Calculated properties

- potassium hydrogen selenite (space group P-1): HISS calculated band gap 6.55 eV
- Rb5H3Cl2 (space group C2/m), (100) facet, t_film = 18.7 Å: HSE03 calculated band gap 2.55 eV
- WTaAs3 (space group C2/m), (001) facet, t_film = 8.0 Å: r²SCAN+SOC calculated band gap 0.00 eV
- GaBiTe2 (space group R-3m), (10-10) facet, t_film = 6.3 Å: LDA calculated band gap 0.00 eV
- AgCuAl2Se4 (space group I-42m), (100) facet, t_film = 8.4 Å: HISS+SOC calculated band gap 1.81 eV
- AgInBi (space group F-43m), (110) surface, 7.2 Å film: HSE06 calculated band gap 0.00 eV
- KAuCdS2 (space group P2/c), (010) facet, t_film = 16.0 Å: HISS calculated band gap 3.41 eV
- CuZn2Al (space group I4/mmm), (100) facet, t_film = 5.6 Å: v2-sregTM calculated band gap 0.00 eV
- MnCuGa (space group P63/mmc), (10-10) facet, t_film = 10.6 Å: PBEsol+DMFT calculated band gap 0.00 eV
- InBiO2 (space group R-3m): HSE06 calculated band gap 0.00 eV
- MnAu2Sn6 (space group Immm), (001) facet, t_film = 14.3 Å: PBEsol+DMFT calculated band gap 0.00 eV
- ordered Cs0.4Li0.6At (space group C2/m), (010) facet, t_film = 4.8 Å: TASK calculated band gap 5.90 eV
- FeSi4As3P (space group P1): HSE12 calculated band gap 1.90 eV
- Zr5Ru (space group C2/m): r²SCAN+SOC calculated band gap 0.00 eV
- NaAgF2 (space group C2/m), (100) surface, 13.6 Å film: HSEsol calculated band gap 3.56 eV
- K2CdSbH (space group P21/m), (100) surface, 14.1 Å film: HSE06 calculated band gap 1.27 eV
- RbVCl6 (space group C2/m): HSE06 calculated band gap 1.92 eV
- CaZrV2O8 (space group I-4m2), (100) facet, t_film = 10.5 Å: HISS+SOC calculated band gap 4.76 eV
- BaPdAgZn (space group R3m), (11-20) facet, t_film = 4.5 Å: r2SCAN calculated band gap 0.00 eV
- RuWO5 (space group Pmma), (100) facet, t_film = 5.8 Å: HSE06 calculated band gap 0.00 eV
- TaPd3 (space group Pmmn), (100) facet, t_film = 4.5 Å: PBEsol calculated band gap 0.00 eV
- Ge2STe (space group Pmc21), sheet, 4 layers: rSCAN calculated band gap 0.54 eV
- Mg4Zn3 (space group P63/m), (0001) surface, 9.2 Å film: HSE06 calculated band gap 0.00 eV
- SrAsO3 (space group C2/m): HSE06 calculated band gap 1.53 eV
- V3WAl2C2 (space group P3m1), (11-20) facet, t_film = 4.4 Å: HSE06 calculated band gap 0.00 eV
- Zr3SSe5 (space group P31m), sheet, 2 layers: HSEsol calculated band gap 1.16 eV
- ScInS2, slab cut parallel to the (11-20) plane, around 7 Å in thickness, indices relative to the ordered structure's axes: HSE06 calculated band gap 1.41 eV
- BaTiNiAs2 (space group I-4m2), (100) facet, t_film = 6.0 Å: HSE06 calculated band gap 0.00 eV
- α-thorium(IV) chloride, (001) facet, t_film = 12.8 Å: r2SCAN calculated band gap 4.19 eV
- BaSr2Zr2PbO9 (space group P3m1): HSE06 calculated band gap 4.82 eV
- ScHf4Zn5 (space group P4/mmm), (101) facet, t_film = 9.6 Å: HISS calculated band gap 0.00 eV
- Ca2Mg5Y (space group I4/mmm), (100) facet, t_film = 10.7 Å: HSE06 calculated band gap 0.00 eV